Simulation summary

DFT-PBE run on YCoGa5 [No. 123] finished: energy of formation = -0.5 eV/atom